Simulation summary

- PtMg2Sr (Cmcm, no. 63): HSE06 mean density of states in a window of roughly ±0.2 eV centred on E_F 0.424 states/eV per atom
- CuAuPd6 (P4/mmm, no. 123), under uniaxial strain of -1.2% in the [001] direction: r2SCAN+SOC (remark: doubtful) mean density of states in a window of roughly ±0.2 eV centred on E_F 1.015 states/eV per atom
- Ga2Nb3 (P4/mbm, no. 127): PBEsol mean density of states in a window of roughly ±0.2 eV centred on E_F 0.399 states/eV per atom
- HfZr4CN4 (R3m), +0.5% uniaxial strain along [1-100]: PBEsol mean density of states in a window of roughly ±0.2 eV centred on E_F 0.307 states/eV per atom, energy relative to the unstrained structure 0.302 meV atom⁻¹, uniaxial stress σ (positive in tension) 1.843 GPa
- GaIr (P2_1/c, no. 14): HSE12s mean density of states in a window of roughly ±0.2 eV centred on E_F 0.367 states/eV per atom
- IrCsF6 (R-3m, no. 166), +1.5% strain along the [0001] axis, no transverse cell relaxation: MN15-L (remark: doubtful: the average over energy may be far from the value at the Fermi level itself, and can even change the other way) mean density of states in a window of roughly ±0.2 eV centred on E_F 0.651 states/eV per atom
- PdSrS2O (Cmcm, no. 63): rVV10 mean density of states in a window of roughly ±0.2 eV centred on E_F 0.468 states/eV per atom
- Pd2Ir2Co (I4/mmm, no. 139): PBEsol (remark: doubtful: two programs disagree under PBEsol) mean density of states in a window of roughly ±0.2 eV centred on E_F 1.442 states/eV per atom
- TiAgSi2 (P4/nmm): PBEsol mean density of states in a window of roughly ±0.2 eV centred on E_F 0.463 states/eV per atom, Voigt–Reuss–Hill shear modulus 74.04 GPa, polycrystalline Young's modulus (Hill) 187.9 GPa, elastic constant C11 221.1 GPa, elastic constant C12 137.6 GPa, elastic constant C13 80.60 GPa
- Mo5Ru (P4/mmm): PBEsol mean density of states in a window of roughly ±0.2 eV centred on E_F 1.001 states/eV per atom
- KSmO2 (R-3m): PBEsol+SOC mean density of states in a window of roughly ±0.2 eV centred on E_F 1.555 states/eV per atom, maximum spin magnetic moment on a single atom 4.978 μ_B, largest single-atom μ_orb (magnitude) 1.845 μ_B
- IrFeHf2 (P4/mmm, no. 123): MN15-L mean density of states in a window of roughly ±0.2 eV centred on E_F 0.613 states/eV per atom, mean Fermi velocity ⟨v_F⟩ 4.523 10⁵ m/s, DOS spin polarization near E_F -16.91 %, maximum spin magnetic moment on a single atom 2.468 μ_B
- Al4NiGd2Si2 (I4/mmm, no. 139): PBEsol mean density of states in a window of roughly ±0.2 eV centred on E_F 0.398 states/eV per atom, DOS spin polarization near E_F -20.71 %, maximum spin magnetic moment on a single atom 6.801 μ_B
- Ge2SiC (R-3m, no. 166): r2SCAN+rVV10 mean density of states in a window of roughly ±0.2 eV centred on E_F 0.188 states/eV per atom
- Sc2SbSe (R-3m, no. 166): LDA mean density of states in a window of roughly ±0.2 eV centred on E_F 0.478 states/eV per atom, mean Fermi velocity ⟨v_F⟩ 4.910 10⁵ m/s, Voigt–Reuss–Hill shear modulus 49.11 GPa, polycrystalline Young's modulus (Hill) 123.5 GPa, elastic constant C11 143.2 GPa, elastic constant C12 42.48 GPa
- ZrGa2-type Al2Ti, biaxial ε_∥ = +0.75%, (100) plane: N12 mean density of states in a window of roughly ±0.2 eV centred on E_F 0.434 states/eV per atom, energy relative to the unstrained structure 0.718 meV atom⁻¹, mean in-plane stress σ_∥ (positive = tensile) 1.639 GPa
- Al4BN4As (R3m, no. 160), at 1 GPa: PBEsol mean density of states in a window of roughly ±0.2 eV centred on E_F 0.073 states/eV per atom
- Pd2LaBaP2 (P-3m1, no. 164), biaxial ε_∥ = -3.6%, (0001) plane: vdW-DF-cx mean density of states in a window of roughly ±0.2 eV centred on E_F 0.295 states/eV per atom
- γ′-Co3Ti, under uniaxial strain of -0.75% in the [111] direction: PBEsol (remark: doubtful) mean density of states in a window of roughly ±0.2 eV centred on E_F 1.310 states/eV per atom, DOS spin polarization near E_F -20.74 %, maximum spin magnetic moment on a single atom 0.208 μ_B, energy relative to the unstrained structure -6.195 meV atom⁻¹, uniaxial stress σ (positive in tension) -0.788 GPa
- Pd2NpSi2 (I4/mmm, no. 139): LDA (remark: not the ground state) mean density of states in a window of roughly ±0.2 eV centred on E_F 2.084 states/eV per atom, DOS spin polarization near E_F 65.83 %, maximum spin magnetic moment on a single atom 3.337 μ_B
- indium monobismuthide (P6_3/mmc, no. 194): vdW-DF-C09 mean density of states in a window of roughly ±0.2 eV centred on E_F 0.583 states/eV per atom, mean Fermi velocity ⟨v_F⟩ 7.988 10⁵ m/s
- Ge2Si (P-62m, no. 189): AM05 mean density of states in a window of roughly ±0.2 eV centred on E_F 0.432 states/eV per atom
- RuZrTaN2 (R3m): LDA mean density of states in a window of roughly ±0.2 eV centred on E_F 0.565 states/eV per atom
- Co3MoSi5 (I-4m2, no. 119): AM05 mean density of states in a window of roughly ±0.2 eV centred on E_F 0.314 states/eV per atom